Crystal, Space group, System, Functional, Remark, Result
(100) tetragonal AgSn surface, No. 87, 10.6 Å slab, r²SCAN, -, surface energy 0.57 J/m^2
rhombohedral Ti4Zr2C5, No. 166, "neutral native Ti interstitial, supercell of 33 atoms", HSE, -, density of states N(E) averaged over approximately E_F ± 0.4 eV 0.391 states/eV per atom
Ruddlesden-Popper Sr3Fe2O6, I4/mmm, "(101) surface, 7.5 Å film", r2SCAN+rVV10, not the ground state, calculated bandgap 0.49 eV
orthorhombic Ru4IrPtNi2Al8, No. 42, -, r²SCAN, -, ρ 8.950 g cm⁻³; average nearest-neighbor distance ⟨d_NN⟩ 2.530 angstrom; cell length a 6.081 angstrom; unit cell dimension b 8.266 angstrom; length of lattice vector c 16.61 angstrom; average distance from Pt to its 14 nearest neighbors 2.748 angstrom
hexagonal MnCuGa, No. 189, -, GGA-PBEsol, -, net spin moment 1.01 Bohr magnetons per atom
ordered Zr0.75Ti0.25S2, -, "neutral vacant S site (next to 3 Zr) in a sheet, supercell of 36 atoms", HISS, doubtful, electron affinity 5.20 eV
(010) monoclinic LaBiO3 surface, No. 14, 9.5 Å slab, HSE, -, electron affinity 1.64 eV
monoclinic HfTaS2Se2, No. 12, -, rVV10, -, bulk modulus K 40 GPa
orthorhombic ordered In0.5Ga0.5P0.5Sb0.5, No. 24, -, r²SCAN, -, cell length a 5.993 angstrom; unit cell dimension b 6.015 angstrom; length of lattice vector c 11.99 angstrom
AgCuAl2Se4, I-42m, -, HISS+SOC, -, calculated smallest direct gap 2.149 eV
SrInP, Pnma, -, r²SCAN, -, formation energy from the elements -0.90 eV/atom
BiAlO3, P4mm, "Ti substituting for Al, 1 in 8", GGA-PBEsol, -, substitution energy 0.46 eV
tetragonal MgScCo4B4, No. 123, "neutral B antisite on the Co site, vs. pure elements, 40 atoms/cell", GGA-PBEsol, -, defect formation enthalpy ΔH_f 1.67 eV
LaCu4P3, P4/mmm, "neutral Cu vacancy, 32-atom cell", r²SCAN, -, density of states N(E) averaged over approximately E_F ± 0.4 eV 0.372 states/eV per atom
hexagonal BaAgSb, No. 194, -, r²SCAN, -, calculated maximum gap around the Fermi energy 0.304 eV; calculated occupied-unoccupied gap 0.304 eV
monoclinic UB2O6, No. 15, "two-dimensional structure, N = 2 layers", HSE12s, -, electron affinity 4.16 eV